LiGaSi [F-43m], (110) surface, 16.4 Å film; r²SCAN; ⟨d_NN⟩: 2.492 angstrom; film thickness measured between the outermost atomic centers: 14.82 angstrom; minimum interatomic distance: 2.430 angstrom
TiCrMnAl [F-43m]; rMS-RPBEl (remark: doubtful: it includes the strain energy of another functional's geometry); formation energy per atom: -0.20 eV/atom